crystal & system & functional & remark & result \\
\hline
bare (0001) face of ruthenium & reaction CoCp(CO)2 → Co(C5H5)(CO)* + CO* (CoCp(CO)2 = dicarbonyl(cyclopentadienyl)cobalt) at a full inhibitor layer of butanethiol (bound by BuSH → C4H9S* + ½ H2; 5.7 per nm²), surface cell area 1.57 nm² & rev-vdW-DF2//r2SCAN+rVV10 & not checked against measurements; a spectator ligand has slipped on or left its metal; the inhibitors move aside, over an unknown barrier; the top may be a constrained point on the way into the layer & transition-state energy (relative to the separated reactants) 2.46 eV; activation barrier (from the adsorbed state) 2.79 eV \\
bare Mo(110) & reaction Mo(PhEt)2 → C16H19Mo* + H* (by C-H scission; Mo(PhEt)2 = bis(ethylbenzene)molybdenum) at a full inhibitor layer of butanethiol (bound by BuSH → C4H9S* + ½ H2; 5.9 per nm²), less one molecule per cell,, 1.54 nm² cell & r2SCAN+rVV10 & not checked against measurements; a structure isn't fully relaxed; an unconfirmed saddle & transition-state energy (relative to the separated reactants) 1.20 eV; shift of the transition-state energy by the inhibitor (inhibited less uninhibited surface, each at its best site) 4.72 eV \\
NH$_2$/NH-terminated amorphous Si$_3$N$_4$ (4.3 NH$_2$/nm², 4.3 NH/nm²) & reaction N-H* + Hf(NMe2)4 → N-Hf(NMe2)3* + HNMe2 (Hf(NMe2)4 = tetrakis(dimethylamido)hafnium) at a full inhibitor layer of pivalic acid (bound by tBuCOOH + NH2* → C5H9O2* + NH3; 3.4 per nm²), less one molecule per cell,, surface cell area 1.16 nm² & HSE06-D3(BJ)//r2SCAN+rVV10 & not checked against measurements; its edge-sharing tetrahedra may be unusually reactive; one patch of a glass that a learned potential made; the slab has a lower form & transition-state energy (relative to the separated reactants) 1.84 eV; activation barrier (from the adsorbed state) 2.67 eV; shift of the transition-state energy by the inhibitor (inhibited less uninhibited surface, each at its best site) 2.77 eV; reaction energy (from the separated reactants to the adsorbed products) 1.38 eV; reaction energy (from the separated reactants to the separated products) 0.91 eV \\
methylated amorphous SiO2 (a model of SiOCH), with 2.8 Si-CH3 and 1.4 OH per nm² & reaction O-H* + Ru(EtCp)2 → O-Ru(EtCp)* + EtCpH (Ru(EtCp)2 = bis(ethylcyclopentadienyl)ruthenium) at a full inhibitor layer of tris(dimethylamino)(methyl)silane (bound by SiMe(NMe2)3 + H* → SiC5H15N2* + C2H7N; 0.7 per nm²), 1.45 nm² cell & HSE06-D3(BJ)//r2SCAN+rVV10 & not checked against measurements; one patch of a glass that a learned potential made; the slab may have a lower form & transition-state energy (relative to the separated reactants) 1.86 eV; activation barrier (from the adsorbed state) 2.65 eV; shift of the transition-state energy by the inhibitor (inhibited less uninhibited surface, each at its best site) 0.62 eV; reaction energy (from the separated reactants to the adsorbed products) 1.17 eV; reaction energy (from the separated reactants to the separated products) 2.47 eV \\
a-SiOCN containing 11 at.% H (Si$_{40}$O$_{40}$N$_{18}$C$_{10}$H$_{14}$ cell) & reaction Si-C + NH3 → Si-NH2 + H-C of one molecule with one Si-C bond, lowest located in a site search for this bond type & r2SCAN+rVV10 & barely checked against measurements; the glass is a bond-switching model; probably about 0.2 eV too low, to judge by coupled cluster on molecules & transition-state energy (relative to the free gas and the empty glass) 0.21 eV \\
clean TiN (100) facet & reaction [CH3O]* + Ru(dmbd)(CO)3 → [CH3O]Ru(dmbd)(CO)2* + CO (Ru(dmbd)(CO)3 = tricarbonyl(2,3-dimethylbutadiene)ruthenium) at a full inhibitor layer of trimethoxy(propyl)silane (bound by Si(nPr)(OMe)3 → SiC5H13O2* + CH3O*; 1.7 per nm²), surface cell area 1.78 nm² & rev-vdW-DF2//r2SCAN+rVV10 & not checked against measurements & transition-state energy (relative to the separated reactants) 2.13 eV; reaction energy (from the separated reactants to the adsorbed products) 1.31 eV; reaction energy (from the separated reactants to the separated products) 1.34 eV \\
amorphous HfO2 with 6.7 OH per nm² & reaction [C4H9S]* + Hf(NMe2)4 → NMe2* + [C4H9S]Hf(NMe2)3 (Hf(NMe2)4 = tetrakis(dimethylamido)hafnium) at a full inhibitor layer of butanethiol (bound by BuSH + OH* → C4H9S* + H2O; 3.3 per nm²), 1.19 nm² cell & HSE06-D3(BJ)//r2SCAN+rVV10 & not checked against measurements; from a constrained structure, not a true saddle; one patch of a glass that a learned potential made & transition-state energy (relative to the separated reactants) 0.09 eV; activation barrier (from the adsorbed state) 0.98 eV \\
amorphous Al$_2$O$_3$ with 7.2×10¹⁴ OH/cm² & reaction O-[C4H12NSi]* + AlMe3 → O-AlMe2* + [C4H12NSi]Me (AlMe3 = trimethylaluminium) at a full inhibitor layer of bis(dimethylamino)dimethylsilane (bound by SiMe2(NMe2)2 + H* → SiC4H12N* + C2H7N; 1.8 per nm²), surface cell area 1.11 nm² & rev-vdW-DF2//r2SCAN+rVV10 & not checked against measurements; from a constrained structure, not a true saddle; one patch of a glass that a learned potential made; the slab has a lower form & transition-state energy (relative to the separated reactants) 0.47 eV; activation barrier (from the adsorbed state) 1.94 eV \\
native oxide of tungsten, modeled as amorphous WO$_3$ with 4.1 OH per nm² & reaction [C2H3O2]* + Ru(EtCp)2 → EtCp* + [C2H3O2]Ru(EtCp) (Ru(EtCp)2 = bis(ethylcyclopentadienyl)ruthenium) at a full inhibitor layer of acetic acid (bound by AcOH + OH* → C2H3O2* + H2O; 3.4 per nm²), less one molecule per cell,, surface cell area 1.46 nm² & HSE06-D3(BJ)//r2SCAN+rVV10 & not checked against measurements; a higher saddle may lie on the way; an inhibitor lifts off the surface, over an unknown barrier; from a constrained structure, not a true saddle; its electronic state is in doubt; may be too low, as electrons probably enter the slab's coarsely sampled conduction band; one patch of a glass that a learned potential made & transition-state energy (relative to the separated reactants) 1.70 eV; activation barrier (from the adsorbed state) 2.79 eV \\
non-crystalline HfAl$_2$O$_5$ & reaction Al-O + H2O → Al-OH + H-O of one molecule with one Al-O bond, at one 1.71 Å bond chosen for a low-energy saddle point, where the Al under attack has 4 O neighbours and the leaving O has 2 Al and 1 Hf, its other bonds lying at 123° and 128° to this one & r2SCAN+rVV10 & barely checked against measurements; a learned potential made the glass; other bonds change too; probably about 0.2 eV too low, to judge by coupled cluster on molecules; the search is unsure in glasses with a metal; the attacked bond doesn't fully break & transition-state energy (relative to the free gas and the empty glass) 0.04 eV; activation barrier (from the molecule's lowest state beside the bond) 0.52 eV \\
m-ZrO$_2$($\bar{1}$11) hydroxylated with 4.5 bridging OH nm⁻² & reaction O-H* + Ru(EtCp)2 → O-Ru(EtCp)* + EtCpH (Ru(EtCp)2 = bis(ethylcyclopentadienyl)ruthenium) at a full inhibitor layer of trimethoxy(propyl)silane (bound by Si(nPr)(OMe)3 + H* → SiC5H13O2* + CH4O; 2.3 per nm²), less one molecule per cell,, surface cell area 1.33 nm² & r2SCAN+rVV10 & not checked against measurements & transition-state energy (relative to the separated reactants) 1.79 eV; activation barrier (from the adsorbed state) 2.99 eV; shift of the transition-state energy by the inhibitor (inhibited less uninhibited surface, each at its best site) 1.00 eV; reaction energy (from the separated reactants to the adsorbed products) 1.26 eV; reaction energy (from the separated reactants to the separated products) 0.96 eV \\
bare (111) face of copper & reaction Ru(EtCp)2 → Ru(EtCp)* + EtCp* (Ru(EtCp)2 = bis(ethylcyclopentadienyl)ruthenium) at a full inhibitor layer of butylamine (bound by BuNH2 → C4H10N* + ½ H2; 6.1 per nm²), surface cell area 1.48 nm² & optB88-vdW//r2SCAN+rVV10 & not checked against measurements; a surface atom is drawn up, over an unknown barrier; from a constrained structure, not a true saddle; its electronic state is in doubt & transition-state energy (relative to the separated reactants) 3.58 eV; activation barrier (from the adsorbed state) 4.13 eV; shift of the transition-state energy by the inhibitor (inhibited less uninhibited surface, each at its best site) 3.81 eV \\
H-free amorphous silicon oxycarbide with 9 at.% C (Si$_{42}$C$_{10}$O$_{64}$ model) & reaction Si-O + HF → Si-F + H-O of one molecule with one Si-O bond, one bond selected for low E$_{TS}$, r = 1.7 Å, θ(Si–O–Si) = 125°, nearest neighbors of attacked Si: 3 O and 1 C, of leaving O: 2 Si & r2SCAN on r2SCAN+rVV10 geometries & barely checked against measurements; the glass is a bond-switching model; probably about 0.2 eV too low, to judge by coupled cluster on molecules & transition-state energy (relative to the free gas and the empty glass) 0.10 eV; activation barrier (from the molecule's lowest state beside the bond) 0.39 eV \\
bare (110) face of tungsten & reaction Ru(tmm)(CO)3 → Ru(tmm)(CO)2* + CO* (Ru(tmm)(CO)3 = tricarbonyl(trimethylenemethane)ruthenium) at a full inhibitor layer of butylphosphonic acid (bound by BuPO3H2 → PC4H10O3* + ½ H2; 5.4 per nm²), surface cell area 1.48 nm² & r2SCAN+rVV10 & not checked against measurements; from a constrained structure, not a true saddle; the inhibitors move aside, over an unknown barrier & transition-state energy (relative to the separated reactants) 7.82 eV; activation barrier (from the adsorbed state) 8.31 eV; shift of the transition-state energy by the inhibitor (inhibited less uninhibited surface, each at its best site) 13.55 eV \\